DFT results

CoNi2Cu [R3m] was studied in EAM (force field), where its elastic modulus C44 equals 63.97 GPa, its Poisson's ratio (Voigt–Reuss–Hill average) equals 0.300, its longitudinal wave velocity of the polycrystalline aggregate equals 5.415 km s⁻¹, its transverse wave speed cT in a polycrystalline solid equals 2.892 km s⁻¹ and its Debye temperature ΘD from the average sound velocity equals 430.3 K. ScBSb2 [P3m1] was studied in LDA, where its cell volume per atom equals 22 Å³ per atom.